Computed values

BaLaPd2Ga2, (11-20) film, about 9 Å thick, with Pb for the outermost Ga by PBEsol → average DOS within approximately ±0.2 eV of the Fermi level 0.734 states/eV per atom
Pd7InSb2 (I4/mmm), (100) surface, 6.0 Å film by optB88-vdW → average DOS within approximately ±0.2 eV of the Fermi level 0.423 states/eV per atom
MoRh (P4/mmm, no. 123) by HSE06 → average DOS within approximately ±0.2 eV of the Fermi level 0.393 states/eV per atom, ⟨v_F⟩ 9.275 10⁵ m/s
CaPt2Ga2, slab model of the (100) surface, ≈8-Å-thick layer with the outermost Ca substituted by Ba, indices in the ordered crystal's lattice basis by r2SCAN → average DOS within approximately ±0.2 eV of the Fermi level 0.444 states/eV per atom
YScRhPt(1 1 0) surface (P4mm, no. 99), 11.7 Å thick film by HSE12s (remark: doubtful) → average DOS within approximately ±0.2 eV of the Fermi level 0.435 states/eV per atom
Pt2Au(1 0 0) surface (I4/mmm, no. 139), 8.4 Å thick film by HSE06 → average DOS within approximately ±0.2 eV of the Fermi level 0.728 states/eV per atom
Ca2LaIr(1 0 0) surface (Pnma, no. 62), 3.8 Å thick film by mBEEF → average DOS within approximately ±0.2 eV of the Fermi level 0.631 states/eV per atom
Nb5Mo4Fe(1 1 0) surface (P4/mmm, no. 123), 9.0 Å thick film by r2SCAN (remark: doubtful) → average DOS within approximately ±0.2 eV of the Fermi level 0.767 states/eV per atom
NiCd3 (Pm-3m) by PBEsol → average DOS within approximately ±0.2 eV of the Fermi level 0.422 states/eV per atom, ⟨v_F⟩ 8.438 10⁵ m/s
PtZnIn (F-43m), (110) surface, 6.5 Å film by TM → average DOS within approximately ±0.2 eV of the Fermi level 0.495 states/eV per atom
BaPdNiGa(11-20) surface (R3m, no. 160), 4.3 Å thick film by r2SCAN (remark: doubtful) → average DOS within approximately ±0.2 eV of the Fermi level 0.731 states/eV per atom
Y2Rh2Zn(0 1 0) surface (C2/c, no. 15), 10.6 Å thick film by SG4 → average DOS within approximately ±0.2 eV of the Fermi level 0.601 states/eV per atom
AlSnS2 (I4/mcm, no. 140) by LDA → average DOS within approximately ±0.2 eV of the Fermi level 0.327 states/eV per atom
V2NbTa2C5(1 1 0) surface (I4/mmm, no. 139), 6.5 Å thick film by PBEsol → average DOS within approximately ±0.2 eV of the Fermi level 0.501 states/eV per atom
Zr2TiZn3(1 0 1) surface (P4/mmm, no. 123), 9.2 Å thick film by HISS → average DOS within approximately ±0.2 eV of the Fermi level 0.668 states/eV per atom
PdSn (P63/mmc), (11-20) surface, 6.1 Å film by HSE06 → average DOS within approximately ±0.2 eV of the Fermi level 0.394 states/eV per atom